We ran r²SCAN+rVV10 on Br-adsorbed Pd(111) (θ = 15.3 Br/nm², initially adsorbate-free surface) (surface unit cell of 0.79 nm²) (remark: a rebuilt layer, which a real surface needn't reach; from a provisional projection; its electronic state is in doubt; r2SCAN+rVV10's magnetism here may be an artefact) and found that its arithmetic mean of the Br-Pd ICOHP over added Br atoms bonded to 2 Pd is -2.16 eV and its average Br–Pd ICOBI of added Br atoms coordinated to 2 Pd is 0.39. We ran r²SCAN+rVV10 on (Ca, Ti)-codoped w-GaN with Ca on 8.33% and Ti on 8.33% of cation sites ((0001)-oriented film at 0% biaxial strain, single Ga40Ca4Ti4N48 special quasirandom structure) (remark: not checked against measurements) and found that its κ_⊥ (static, perpendicular to c, fixed strain) is 10.69 and its ε_∥(0) for E ∥ c at fixed strain is 13.01. When the complex formed by an arsenic-on-gallium antisite defect and a gallium-site vacancy (As_{Ga}–V_{Ga}) in zinc-blende gallium(III) arsenide (charge 0, spin 1/2, about C1 symmetry, nucleus: As with 3 Ga at 2.43 to 2.46 Å, with the most spin) is calculated with r²SCAN on HSE06 geometries (remark: probably depends on the cell's size), the net unpaired spin inside the atomic Voronoi polyhedron is 0.409 electrons. When the reaction Si2H6* + F* → SiH3SiH2* + HF* on Mo/Si-terminated tetragonal MoSi2(110) is calculated with harmonic transition-state theory on r²SCAN+rVV10//rev-vdW-DF2 (remark: the same calculation in rev-vdW-DF2 missed its lab check on barriers; an adsorbate has partly split), the log10 of the forward rate constant in site⁻¹ s⁻¹ at 200 °C and unit coverages is 2.2, the log10 of the forward rate constant in site⁻¹ s⁻¹ at 300 °C and unit coverages is 4.1, the log10 of the forward rate constant in site⁻¹ s⁻¹ at 400 °C and unit coverages is 5.4 and the log10 of the site-normalized backward rate constant in s⁻¹ at unit coverages, 300 °C is 8.6. When the band of the rock of CH3 bonded to C (mixed with the twist of CH2 bonded to C and Zn; the highest in wavenumber of 4 such; one mode per cell) at the reacting site before the step ZnEt* → Zn* + Et* (earlier: ZnEt2 dissociates at its bond to Et) on clean (0001) surface of ruthenium (1.0 nm² supercell) is calculated with r²SCAN+rVV10 (remark: not checked against measurements), the integrated IR absorption intensity per cell, polarised along the surface normal is 0.0 km/mol. We ran PW6B95-D3(BJ)//ωB97X-D3(BJ) on the reactant complex of the gas-phase oxidative addition Ir(acac)(cod) + N2H4 → Ir(acac)(NH2)2(cod) (singlet; acac: acetylacetonate, cod: 1,5-cyclooctadiene) (remark: not checked against measurements) and found that its enthalpy at 298 K with respect to the infinitely separated reactants is -10.7 kJ mol⁻¹. When an Al atom (bonded to 4 O at 1.73 to 1.83 Å; 2.3 Å from the defect's centre; 2.1 Å into the amorphous Al2O3 from the interface at the Ga face (0001) of GaN) at an O vacancy with added 2 H (charge +4; 1.7 Å into the amorphous Al2O3 from the interface at the Ga face (0001) of GaN) in a stack of Al2O3/GaN(0001) stack is calculated with HSE06 ΔSCF (remark: atoms' shifts narrowly missed their lab check; one small model of the interface; the glass has partly ordered; includes a wider rearrangement of the stack; the passivant doesn't stay bonded at the defect; the frozen core made Al's shifts 12% off in test molecules), the Al 2p binding energy shift with respect to the same atom without the defect is 2.22 eV. When interstitial Pd in InAlP2 (P-4m2) (in the growth that favours it most, with chemical potentials relative to the elements of -0.79 eV for Pd) is calculated with r²SCAN with HSE06 band edges (remark: a lower state may be missing; not converged with the cell's size; the defect may not keep this charge in a larger cell; not checked against measurements), the formation energy E_f of the defect with charge +2 for a Fermi level at the top of the valence band is 1.47 eV. When Pca2₁ HfO2 with 12.5% Al on cation sites, compensated by vacancies on 3.12% of O sites (-2% biaxial strain relative to the polar phase's (001) plane, lowest-energy orientation for this phase, one Hf28Al4O62 SQS cell) is calculated with HSE06 on r²SCAN+rVV10 geometries (remark: not checked against measurements; a more distorted form of the stress-free polar phase is lower), the relative energy (polar Pca2_1 film = 0) is -28.6 meV per formula unit. When hydrogen interstitial defect in a-Sn-Zn-O, Sn/Zn = 1/2 (site mean) is calculated with DD-PBE0 (remark: a learned potential made the glass; not checked against measurements; leaves out levels buried in the valence band, so may be too shallow; some of its traps are shallow in r2SCAN, and may ionise in a larger cell), the filled Kohn-Sham defect level relative to the conduction band minimum, charge -1, as a hydroxyl beside two trapped electrons is -1.76 eV. When C on Al's site next to F on O's site in α-Al2O3 (R-3c) (charge +3, spin 1/2, about C1 symmetry, nucleus: Al with 6 O at 1.83 to 2.00 Å, 1.88 Å from the atom with the most spin) is calculated with HSE06 (remark: the isotropic part lacks core polarization), the smallest-magnitude principal value of the ²⁷Al hyperfine tensor is -23.1 MHz, the aluminum-27 A-tensor principal value ranked second by magnitude is -25.9 MHz and the largest-magnitude principal value of the ²⁷Al hyperfine tensor is -26.4 MHz. When 4H-SiC:Zn (P63mc, [Zn] = 1.3×10²¹ cm⁻³, 2.78% of C sites) (ordered array of neutral impurities on hexagonal (h) sites, 4 nearest-neighbor Si, pure host's r2SCAN lattice, local symmetry 3m, spin-orbit coupling neglected) is calculated with r2SCAN (remark: not checked against measurements; another form is close in energy, and other methods may prefer it; one dopant per cell can't show mixed charge states), the number of free charge carriers in the host bands per impurity atom is 0.00. We ran RPBE on rescaled r²SCAN geometries on an extra Cl atom in amorphous W2C (in one cell, at the highest saddle of the easiest endless path, with nearby atoms W 2.26, W 2.32, W 2.36, W 2.43, C 2.58 Å away, without zero-point energy) (remark: not checked against measurements; the glass itself settled at a saddle, which makes this unsure; a most stable site has a host atom moved to another place, and a lower one may have been missed; for H in metallic glasses such barriers are mostly above the measured ones; a learned potential made the glass) and found that its E_a for diffusion is 3.93 eV. When the reaction O-H* + (O)2Zr(NEtMe)2* → (O)3Zr(NEtMe)* + HNEtMe (later ligand exchange; following O-H* + Zr(NEtMe)4 → O-Zr(NEtMe)3* + HNEtMe and then O-H* + O-Zr(NEtMe)3* → (O)2Zr(NEtMe)2* + HNEtMe; the grafted Zr is bonded to two O of the surface) on amorphous SiO2 with 4.1 OH per nm² (1.45 nm² cell) is calculated with r²SCAN+rVV10 (remark: not checked against measurements; one patch of a glass that a learned potential made), the energy of reaction to the separated products at the best site found is 0.13 eV. When an In atom (with a share of the trapped electrons; neighbours O at 2.06, 2.21 and 2.33 Å; nearest metal Ga at 2.70 Å; 2.45 Å from the defect) at interstitial H (charge -1; as a hydroxyl; nearest metals Zn at 2.3 Å, Zn at 2.4 Å, In at 2.4 Å, Zn at 2.5 Å and Ga at 3.3 Å) in In-Ga-Zn oxide (amorphous, 2:1:2 metal atomic ratio) is calculated with HSE06 on r²SCAN geometries (remark: such values missed their lab check, which had only other elements; a learned potential made the glass; it may ionize in a larger cell; metals trap two of the electrons, and in HSE06 such forms are almost never as stable as charge +1), the ¹¹⁵In NQCC (C_Q) is -412 MHz and the electric field gradient asymmetry parameter is 0.42. We ran HSE06 on the fluorine-on-oxygen substitutional defect in InGaZnO4 (amorphous, low density, 5.24 g/cm³) (O site, d(O–Ga) = 1.86, 1.90 Å and d(O–Zn) = 2.03, 2.27 Å in the defect-free cell, E_F = E_CBM, chemical potentials from ½F2 and ½O2) (remark: a learned potential made the glass; not checked against measurements; one site in one model; includes a lasting rearrangement of the glass) and found that its E_form, charge state +1 is -0.27 eV.